Q: What does optB88-vdW//rev-vdW-DF2 give for the reaction Al(acac)Cl* → AlCl* + acac* on Al/Rh-terminated RhAl(110) (acac: acetylacetonate) (remark: the same calculation in rev-vdW-DF2 missed its lab check; no saddle was found on the path)?
A: The peak energy of the proposed reaction pathway with respect to the adsorbed reactant is 0.99 eV.

Task: estimate the HISS result for an interstitial N2 molecule in 2:1:3 amorphous In-Ga-Zn oxide (ratio In:Ga:Zn) (at a site beside a void where it rests at charge 0 as an N2 molecule, with N bonded to In at 2.60 Å, and N bonded to Zn at 2.42 Å, Fermi level at the conduction band minimum, against N2 gas) (remark: a learned potential made the glass; not checked against measurements; without dispersion; one site in one model; includes a lasting rearrangement of the glass).
Answer: defect formation energy, q = 0 2.56 eV

Task: estimate the rev-vdW-DF2 result for the reaction AlH(Me-amd)* → AlH* + Me-amd* on Al-terminated θ-CuAl2(001) (Me-amd: N,N'-dimethylacetamidinate) (remark: this method puts whole depositions too far uphill).
Answer: reaction energy for separately adsorbed reactants and products 0.01 eV

Q: What does DFT-r2SCAN give for an In atom (neighbours O at 2.02, 2.08, 2.29 and 2.53 Å; nearest metal Zn at 3.23 Å; 2.04 Å from the defect) with the most spin in its sphere at an O vacancy (charge +1; the missing O was bonded to 2 In and 1 Zn; nearest metals In at 2.0 Å, In at 2.1 Å, Zn at 2.1 Å, Ga at 2.9 Å and Zn at 3.4 Å) in amorphous InGaZnO4 generated with a cooling rate of 3 K/ps (remark: not checked against measurements; a learned potential made the glass; this method's Ga and In couplings were 30 to 70% too small in two measured radicals; the isotropic part lacks core polarization; this form is never the stable one in HSE06)?
A: The a_iso(¹¹⁵In) is 3284 MHz, the ¹¹⁵In hyperfine interaction along the principal axis of weakest coupling is 3221 MHz, the intermediate-magnitude principal value of the ¹¹⁵In hyperfine tensor is 3224 MHz and the ¹¹⁵In A-tensor principal value (largest by absolute value) is 3405 MHz.

Task: estimate the HSE06-D3(BJ)//r2SCAN+rVV10 result for the reaction [C2H5O]* + MoCl5 → Cl* + [C2H5O]MoCl4 at a full inhibitor layer of ethanol (bound by EtOH + OH* → C2H5O* + H2O; 5.4 per nm²) on amorphous Al2O3 with 7.2 OH/nm² (simulation cell cross-section 1.11 nm²) (remark: not checked against measurements; in the adsorbed product the ligand only bridges to the surface; one patch of a glass that a learned potential made; the slab has a lower form).
Answer: reaction energy with the products still adsorbed, referenced to the separated reactants -1.92 eV

Task: estimate the rev-vdW-DF2 on r2SCAN+rVV10 geometries result for Hf (single atom) / free-standing pristine 1L 1H-WSe2 (remark: not checked against measurements; a trap on the path costs more to leave; the highest hop lies on one face, not in the crossing; assumes that the spin changes freely).
Answer: ΔE‡ for passage through the sheet, relative to the landing site 0.35 eV

Task: estimate the optB88-vdW//rev-vdW-DF2 result for the surface reaction RhF5(ads) + AlH3F(ads) → RhHF5(ads) + AlH2F(ads) on Rh(111) (remark: the same calculation in rev-vdW-DF2 missed its lab check; a much lower path may exist; only an estimate, as no saddle converged; further bonds break past the saddle).
Answer: activation energy Ea (reference: reactants adsorbed separately) 2.05 eV

Task: estimate the LAK on r2SCAN geometries result for an O atom (bonded to 3 Ga and 1 Zn; to 2 Ga and 1 Zn without the defect; 3.55 Å from the defect) at interstitial H (charge -1; as a hydroxyl; nearest metals Ga at 2.3 Å, Ga at 2.4 Å, Ga at 2.4 Å, Ga at 2.9 Å and Ga at 3.0 Å) in a-Ga-Zn-O (cation ratio Ga:Zn = 5:1) (remark: such values missed their lab check; a learned potential made the glass; metals trap two of the electrons, and in HSE06 such forms are almost never as stable as charge +1).
Answer: ¹⁷O QCC (C_Q) 2.16 MHz